Crystal; Space group; Theory; Remark; Result
SrZrN2; P4/nmm, #129; r2SCAN+rVV10; -; cell volume per atom 16.9 Å³/atom
Zr8O2N3; C2/m, #12; r²SCAN; "without scattering by electrons; metallic, and in good metals electrons carry most of the heat; the lattice part leaves out scattering by electrons, so may be too high"; "carrier thermal conductivity at 300 K according to the Wiedemann–Franz law 9.10 W/m-K; lattice thermal conductivity κ_a at 300 K from r2SCAN BTE calculations 13.48 W/m-K; lattice thermal conductivity along the b axis at 300 K (BTE, r2SCAN) 14.78 W/m-K; c-axis κ_lat at 300 K from first-principles Boltzmann transport (r²SCAN) 15.04 W/m-K; isotope-pure κ_ph at T = 300 K, averaged over directions (BTE, r2SCAN) 15.75 W/m-K; κ_L along the highest-κ direction at 300 K (r2SCAN, BTE) 15.23 W/m-K"
ordered Ba0.5Ca0.5HfO3; I4mm, #107; BSE on r2SCAN; -; "oxygen K-edge XANES linear dichroic signal 1.27 Mb; Bethe-Salpeter exciton binding energy E_b of the first O 1s absorption peak 0.1 eV"
La2ZnO2; I4/mmm, #139; phonons alone in r2SCAN, at 300 K; -; "electronic mean free path ℓ at T = 300 K from r²SCAN, with any spin–orbit coupling correction included 4.4 nm; phonon-limited electrical resistivity at 300 K 65.16 micro-ohm cm"